Calculations on missing O atom with 2 F atoms added, near the boundary of amorphous Al₂O₃ on amorphous InGaZnO₄ (2.0 angstroms inside the Al₂O₃ (amorphous) from interface 2) with DFT-r2SCAN (remark: one site in one model; a lower structure may be missing; not checked against measurements) yield an E_bind (>0 if bound) with respect to 2 separate F_i at 4.2 Å inside a-Al₂O₃, EF at the a-InGaZnO₄ valence-band maximum of 1.60 eV, a binding energy (positive if bound) relative to 2 separate atoms of interstitial F 4.2 Å into the amorphous Al₂O₃, Fermi level at mid-gap of amorphous InGaZnO₄ of 1.60 eV and a binding energy (positive if bound) relative to 2 separate atoms of interstitial F 4.2 Å into the amorphous Al₂O₃, Fermi level at the CBM of amorphous InGaZnO₄ of 1.60 eV.